Calculated properties

HSE06 on r2SCAN geometries run on amorphous In-Zn oxide (In:Zn = 5:1), In atom (bonded to 6 O at 2.07 to 2.58 Å), defect-free, quenched sample 4 (remark: such values missed their lab check, which had only other elements; a learned potential made the glass) finished: quadrupole coupling C_Q of ¹¹⁵In = 169 MHz
DFT (r2SCAN) run on amorphous mixed oxide of indium, gallium and zinc in the atomic proportions 3:2:1, In atom (bonded to 5 O at 2.06 to 2.20 Å) (the lower in coupling of 2 such), pristine, quenched model 8 (remark: such values missed their lab check, which had only other elements; a learned potential made the glass; the sign means little, as η is near 1) finished: quadrupole coupling C_Q of ¹¹⁵In = 174 MHz, field-gradient asymmetry η = 0.94
LAK on r2SCAN geometries run on amorphous In-Zn oxide (In:Zn = 1:2), In atom (bonded to 4 O; to 6 O without the defect; 2.64 Å from the defect) at an O vacancy with two H 4.1 and 4.2 Å away (charge 0; as two H on metals; the missing O was bonded to 4 In; the metals nearest to the vacant site are In at 2.3 Å, In at 2.6 Å, In at 2.6 Å, In at 2.8 Å and Zn at 3.0 Å) (remark: such values missed their lab check, which had only other elements; a learned potential made the glass) finished: quadrupole coupling C_Q of ¹¹⁵In = 239 MHz
HSE06 on r2SCAN geometries run on amorphous ternary oxide containing indium and zinc in a mole ratio of 2 to 1, In atom (bonded to 5 O at 2.05 to 2.23 Å), pristine, quenched model 7 (remark: such values missed their lab check, which had only other elements; a learned potential made the glass) finished: quadrupole coupling C_Q of ¹¹⁵In = -164 MHz
HSE06 on r2SCAN geometries run on amorphous In-Ga oxide (In:Ga = 2:1), In atom (neighbours O at 2.03, 2.04, 2.08, 2.25 and 2.27 Å; nearest metal In at 3.14 Å; 2.27 Å from the defect) at an O vacancy (charge +2; the missing O was bonded to 4 In; nearest metals In at 2.3 Å, In at 2.3 Å, In at 2.5 Å, In at 2.7 Å and Ga at 3.8 Å) (remark: such values missed their lab check, which had only other elements; a learned potential made the glass) finished: quadrupole coupling C_Q of ¹¹⁵In = -364 MHz, field-gradient asymmetry η = 0.38
HSE06 on r2SCAN geometries run on amorphous mixed oxide of indium, gallium and zinc in the atomic proportions 4:1:1, In atom (bonded to 5 O; 3.90 Å from the defect) at an O vacancy with one H 2.9 Å away (charge -1; as H on metal; the missing O was bonded to 3 In and 1 Zn; the metals nearest to the vacant site are In at 1.9 Å, In at 2.1 Å, Zn at 2.2 Å, In at 2.2 Å and In at 3.6 Å) (remark: such values missed their lab check, which had only other elements; a learned potential made the glass; it may ionize in a larger cell; metals trap two of the electrons, and in HSE06 such forms are almost never as stable as charge +1) finished: quadrupole coupling C_Q of ¹¹⁵In = -232 MHz
LAK on r2SCAN geometries run on amorphous mixed oxide of indium, gallium and zinc in the atomic proportions 2:1:3, In atom (bonded to 6 O; 3.99 Å from the defect) at an O vacancy (charge 0; the missing O was bonded to 1 Ga and 3 Zn; nearest metals Ga at 1.6 Å, Zn at 1.7 Å, Zn at 1.9 Å, Zn at 2.4 Å and Zn at 3.4 Å) (remark: such values missed their lab check, which had only other elements; a learned potential made the glass) finished: quadrupole coupling C_Q of ¹¹⁵In = 207 MHz
HSE06 on r2SCAN geometries run on amorphous ternary oxide containing indium and zinc in a mole ratio of 1 to 1, In atom (bonded to 6 O at 2.08 to 2.27 Å), pristine, quenched model 7 (remark: such values missed their lab check, which had only other elements; a learned potential made the glass) finished: quadrupole coupling C_Q of ¹¹⁵In = -224 MHz